DFT results

Sr2TeCl2 (P-3m1)
functional: DFT-PBEsol
ε(0): 9.0

Li2TiN2 (P-3m1)
functional: DFT-PBEsol
ε(0): 106.8

NiAs-type MgTe (P63/mmc), biaxial ε_∥ = +0.5%, (0001) plane
functional: DFT-PBEsol
ε(0): 19.4
observed: unstrained MgTe (β, wurtzite, P63mc): static permittivity = 6.1

Na2BeGeSe3S (P1), biaxial ε_∥ = +1.5%, (001) plane
functional: DFT-PBEsol
ε(0): 10.8

Sr2ZnO2Br2 (C2/m)
functional: r2SCAN+D3(BJ)-ATM
ε(0): 10.3

ordered Cs1.5Rb0.5AuAs0.5P0.5 (Pm), cell parameters taken from Cs3KAu2AsP
functional: DFT (r2SCAN)
remark: doubtful
ε(0): 12.5

Ca3PBr3 (Pm-3m), -1.5% uniaxial strain along [001]
functional: r2SCAN+D3(BJ)
ε(0): 9.9

Ba2In2O5 (Ima2), -1% biaxial strain in the (001) plane
functional: DFT-PBEsol
remark: doubtful
ε(0): 14.9

NaAlAsH (P63mc), -1% axial strain in the [11-20] direction
functional: DFT (r2SCAN)
ε(0): 9.9

IrPS (P213)
functional: DFT (r2SCAN)
ε(0): 15.6

Li2LaAlO4 (I-42m)
functional: DFT-PBEsol
ε(0): 14.4

NaKH2 (R3m)
functional: DFT (r2SCAN)
ε(0): 10.6

CaMg2H6 (P4/mmm)
functional: DFT-PBEsol
ε(0): 12.9

SrCl4 (P-1)
functional: DFT-PBEsol
ε(0): 9.3

CsCuC2 (P42/mmc), +0.75% axial strain in the [110] direction
functional: DFT (r2SCAN)
ε(0): 6.7

ordered Sr0.75Ca0.25O (Cmmm)
functional: DFT-PBEsol
ε(0): 21.3